First-principles data

| Compound | Symmetry | System | Method | Remark | Result |
|---|---|---|---|---|---|
| neodymium nickel carbide (NdNiC2) | Amm2 | - | r²SCAN | - | unscreened plasma energy ħω_pl 3.2 eV; RMS Fermi speed 0.36 ×10⁶ m/s; Allen–Dynes logarithmically averaged phonon energy 29 meV; coupling-weighted RMS phonon energy 46 meV; Eliashberg function moment 2∫ω α²F(ω) dω 1300 meV²; λ-weighted median phonon energy 37 meV |
| strontium terbium rhodium oxide (Sr3TbRhO6) | R-3c | at a temperature of 600 K | r²SCAN | - | Λ_median of heat-carrying phonons 13 nm; median group velocity of heat-carrying phonons 2.9 km/s; median phonon lifetime (heat-carrying modes) 3.8 ps |
| As2 O11 Te3 | P-1 | - | r2SCAN+rVV10 | - | largest phonon frequency in the Brillouin zone 893 cm⁻¹; maximum ωLO(Γ) 893 cm⁻¹; centroid of the phonon DOS 377 cm⁻¹; Debye temperature from the mean phonon frequency 723 K; max. phononic bandgap width 81 cm⁻¹; ZPVE 70.1 meV atom⁻¹ |
| In2 S1 Te2 | Imm2 | - | r2SCAN and r2SCAN+rVV10 | - | static k value 12.5 |
| CsPb | I41/acd | - | r²SCAN | - | Cs root mean square displacement (1D RMSD) at 298 K 0.201 Å; Pb root mean square displacement (1D RMSD) at 298 K 0.175 Å |
| vanadium tungsten oxide (V2WO8) | Cm | - | r²SCAN | - | refractive index n for polarisation along θ = 4° from z, φ = 180° from x 1.988; refractive index for light polarized along the b axis 2.422; refractive index n for polarisation along θ = 86° from z, φ = 0° from x 2.512 |
| barium neodymium manganese oxide (Ba5Nd8Mn4O21) | I4/m | at a temperature of 300 K | r2SCAN+U | - | lattice thermal conductivity κL 1.1 W/m·K; lattice contribution to thermal conductivity in the isotopically pure limit 1.1 W/m·K; lattice thermal conductivity including grain-boundary scattering (100 nm grains) 1.1 W/m·K; thermal diffusivity α (lattice only) 0.50 mm²/s; constant-volume heat capacity 2.26 MJ/(m³ K); heat-capacity-weighted anharmonic linewidth (% of frequency) 7.4 |
| lanthanum tin oxide (La3SnO6) | Cmc21 | holes | r2SCAN + SOC | The undoped crystal's own electrons and holes change the coefficient by 10 μV/K or more up to 10²⁰ per cm³ at 300 K, up to 10²⁰ at 600 K and up to 10²¹ at 900 K, and the second set's often at heavier doping and lower temperature too. Those values, of which some even have their sign reversed, hang on the gap, and on giving electrons and holes the same relaxation time. r2SCAN can close a real gap. HSE06 gives these bands no gap | thermoelectric power at 900 K and a carrier density of 1e+18 cm⁻³ 1 uV/K; thermoelectric power at 900 K and a carrier density of 1e+19 cm⁻³ 1 uV/K; thermoelectric power at 900 K and a carrier density of 1e+20 cm⁻³ 2 uV/K; thermoelectric power at 900 K and a carrier density of 1e+21 cm⁻³ -2 uV/K |
| Bi2 S1 Se2 | R3m | electrons | r2SCAN + SOC | The undoped crystal's own electrons and holes change the coefficient by 10 μV/K or more up to 10¹⁹ per cm³ at 600 K and up to 10¹⁹ at 900 K, and the second set's often at heavier doping and lower temperature too. Those values hang on the gap, and on giving electrons and holes the same relaxation time. r2SCAN usually makes a gap too narrow. HSE06 gives these bands a gap of 0.38 eV | thermoelectric power at 300 K and a carrier density of 1e+18 cm⁻³ -294 uV/K; thermoelectric power at 300 K and a carrier density of 1e+19 cm⁻³ -126 uV/K; thermoelectric power at 300 K and a carrier density of 1e+20 cm⁻³ -48 uV/K |
| LiIO3 | P63 | - | r²SCAN | - | wavenumber of the most intense infrared band 756 cm⁻¹; intensity of the strongest IR band 1028 km/mol; sum of IR intensities 2695 km/mol; highest polar longitudinal optical phonon frequency 840 cm⁻¹ |
| ThCr2Si2-type BaCu2S2 | - | holes | r2SCAN + SOC | The undoped crystal's own electrons and holes change the coefficient by 10 μV/K or more up to 10¹⁸ per cm³ at 600 K and up to 10¹⁹ at 900 K, and the second set's often at heavier doping and lower temperature too. Those values, of which some even have their sign reversed, hang on the gap, and on giving electrons and holes the same relaxation time. r2SCAN usually makes a gap too narrow. HSE06 gives these bands a gap of 1.45 eV | thermoelectric power at 300 K and a carrier density of 1e+18 cm⁻³ 684 uV/K; thermoelectric power at 300 K and a carrier density of 1e+19 cm⁻³ 487 uV/K; thermoelectric power at 300 K and a carrier density of 1e+20 cm⁻³ 295 uV/K; thermoelectric power at 300 K and a carrier density of 1e+21 cm⁻³ 131 uV/K |
| As1 Ba1 Ga1 O1 | P63mc | - | HSE06 + SOC | - | intrinsic S at T = 900 K (DOS scattering model) -864 uV/K |